Computed values

According to r²SCAN, Ga2InRuBa (No. 123) has an intensity reflection coefficient at 450 nm of 46 %, an intensity reflection coefficient at 550 nm of 46 %, an intensity reflection coefficient at 633 nm of 45 % and an intensity reflection coefficient at 650 nm of 44 %.
At the r²SCAN level, Cu2ScLaGe2 (No. 164) shows an intensity reflection coefficient at 450 nm of 43 %, an intensity reflection coefficient at 550 nm of 49 %, an intensity reflection coefficient at 633 nm of 44 % and an intensity reflection coefficient at 650 nm of 45 %.
At the r²SCAN level, Mo8V (No. 139) shows an intensity reflection coefficient at 450 nm of 58 %, an intensity reflection coefficient at 550 nm of 59 %, an intensity reflection coefficient at 633 nm of 60 % and an intensity reflection coefficient at 650 nm of 61 %.
At the r²SCAN level, Y3Rh2IrIn3 (P-62m) shows an intensity reflection coefficient at 450 nm of 53 %, an intensity reflection coefficient at 550 nm of 47 %, an intensity reflection coefficient at 633 nm of 45 % and an intensity reflection coefficient at 650 nm of 46 %.
According to r²SCAN, TiTaCAs (P-3m1) has an intensity reflection coefficient at 450 nm of 47 %, an intensity reflection coefficient at 550 nm of 48 %, an intensity reflection coefficient at 633 nm of 51 % and an intensity reflection coefficient at 650 nm of 52 %.
According to r²SCAN, RhSb (P63/mmc) has an intensity reflection coefficient at 450 nm of 40 %, an intensity reflection coefficient at 550 nm of 52 %, an intensity reflection coefficient at 633 nm of 55 % and an intensity reflection coefficient at 650 nm of 56 %.
According to r²SCAN, In8Cu4Ca (No. 139) has an intensity reflection coefficient at 450 nm of 78 %, an intensity reflection coefficient at 550 nm of 76 %, an intensity reflection coefficient at 633 nm of 77 % and an intensity reflection coefficient at 650 nm of 77 %.
At the r²SCAN level, Pt2O3 (Cmmm) shows an intensity reflection coefficient at 450 nm of 30 %, an intensity reflection coefficient at 550 nm of 39 %, an intensity reflection coefficient at 633 nm of 43 % and an intensity reflection coefficient at 650 nm of 42 %.
According to r²SCAN, CoMgLa2 (No. 12) has an intensity reflection coefficient at 450 nm of 55 %, an intensity reflection coefficient at 550 nm of 54 %, an intensity reflection coefficient at 633 nm of 55 % and an intensity reflection coefficient at 650 nm of 56 %.
At the r²SCAN level, Co2ScB2 (No. 139) shows an intensity reflection coefficient at 450 nm of 52 %, an intensity reflection coefficient at 550 nm of 51 %, an intensity reflection coefficient at 633 nm of 54 % and an intensity reflection coefficient at 650 nm of 54 %.
At the r²SCAN level, In2Pt3Sb (No. 63) shows an intensity reflection coefficient at 450 nm of 50 %, an intensity reflection coefficient at 550 nm of 56 %, an intensity reflection coefficient at 633 nm of 60 % and an intensity reflection coefficient at 650 nm of 61 %.
According to r2SCAN+rVV10, FeNbTe2 (P21/c) has an intensity reflection coefficient at 450 nm of 41 %, an intensity reflection coefficient at 550 nm of 41 %, an intensity reflection coefficient at 633 nm of 41 % and an intensity reflection coefficient at 650 nm of 41 %.
According to r²SCAN, Ca2MgRh2In3 (Cm) has an intensity reflection coefficient at 450 nm of 48 %, an intensity reflection coefficient at 550 nm of 53 %, an intensity reflection coefficient at 633 nm of 59 % and an intensity reflection coefficient at 650 nm of 59 %.
At the r²SCAN level, ZnPt5Fe4 (No. 123) shows an intensity reflection coefficient at 450 nm of 56 %, an intensity reflection coefficient at 550 nm of 60 %, an intensity reflection coefficient at 633 nm of 58 % and an intensity reflection coefficient at 650 nm of 58 %.
At the r²SCAN level, Ti5P3 (P63/mcm) shows an intensity reflection coefficient at 450 nm of 47 %, an intensity reflection coefficient at 550 nm of 55 %, an intensity reflection coefficient at 633 nm of 58 % and an intensity reflection coefficient at 650 nm of 59 %.
At the r²SCAN level, Mo3NbTa (No. 12) shows an intensity reflection coefficient at 450 nm of 62 %, an intensity reflection coefficient at 550 nm of 59 %, an intensity reflection coefficient at 633 nm of 61 % and an intensity reflection coefficient at 650 nm of 62 %.
According to r²SCAN, CrNiRh2 (Pmmm) has an intensity reflection coefficient at 450 nm of 64 %, an intensity reflection coefficient at 550 nm of 68 %, an intensity reflection coefficient at 633 nm of 70 % and an intensity reflection coefficient at 650 nm of 71 %.
At the r²SCAN level, Pd6AgSe8 (No. 148) shows an intensity reflection coefficient at 450 nm of 52 %, an intensity reflection coefficient at 550 nm of 55 %, an intensity reflection coefficient at 633 nm of 54 % and an intensity reflection coefficient at 650 nm of 54 %.
According to r²SCAN, GaPtTh (No. 189) has an intensity reflection coefficient at 450 nm of 51 %, an intensity reflection coefficient at 550 nm of 55 %, an intensity reflection coefficient at 633 nm of 58 % and an intensity reflection coefficient at 650 nm of 59 %.
At the r²SCAN level, Pd5CaSb2 (No. 71) shows an intensity reflection coefficient at 450 nm of 44 %, an intensity reflection coefficient at 550 nm of 55 %, an intensity reflection coefficient at 633 nm of 57 % and an intensity reflection coefficient at 650 nm of 58 %.
According to r²SCAN, SnPt2Pd8 (No. 12) has an intensity reflection coefficient at 450 nm of 63 %, an intensity reflection coefficient at 550 nm of 67 %, an intensity reflection coefficient at 633 nm of 71 % and an intensity reflection coefficient at 650 nm of 71 %.
According to r²SCAN, Nb4Ir5Al (P4/mmm) has an intensity reflection coefficient at 450 nm of 57 %, an intensity reflection coefficient at 550 nm of 56 %, an intensity reflection coefficient at 633 nm of 51 % and an intensity reflection coefficient at 650 nm of 50 %.
According to r²SCAN, SnMg14Sb (No. 187) has an intensity reflection coefficient at 450 nm of 83 %, an intensity reflection coefficient at 550 nm of 85 %, an intensity reflection coefficient at 633 nm of 83 % and an intensity reflection coefficient at 650 nm of 83 %.
At the r²SCAN level, Sc3S4 (No. 139) shows an intensity reflection coefficient at 450 nm of 26 %, an intensity reflection coefficient at 550 nm of 24 %, an intensity reflection coefficient at 633 nm of 15 % and an intensity reflection coefficient at 650 nm of 14 %.